A (110)-cut slab of LaPt (thickness ≈ 13 Å, Sm substituted for the outermost La) was studied in PBEsol, where its work function Φ equals 3.32 eV. Within PET-MAD-S 1.6 (machine-learned potential), ordered In0.75Ga0.25Te0.75Se0.125S0.125 (P1, triclinic) is found to have a cell volume per atom of 27.6 Å^3/atom. Ga-site Zn in InGeGaTe3 (P3m1, trigonal) (site fraction 1/4) was studied in PBEsol+SOC (remark: doubtful), where its substitutional energy equals 0.11 eV. Within PBEsol, FeCo2Pt5Ni2 (P2/m, monoclinic) is found to have a lowest optical-branch frequency at the BZ center (negative for an imaginary mode) of 54.02 1/cm. Within HSE06, the (110) surface of MgScRhPd (F-43m) (6.7 Å film) is found to have a density of electronic states g(E) within roughly 0.2 eV on either side of the Fermi level of 0.370 states/eV per atom. Within PET-OMat-S (machine-learned potential), GdOs2Si2 (I4/mmm, tetragonal) is found to have an enthalpy of formation of -0.72 eV atom⁻¹. Within r2SCAN+D3(BJ), the (1 0 0) CuGaAl surface (P4/nmm, tetragonal) (t_film = 10.2 Å) (remark: doubtful) is found to have a work function Φ of 4.57 eV. Within r²SCAN, KTlCu2Cl4 (I222) is found to have a cell volume per atom of 26.5 Å^3/atom.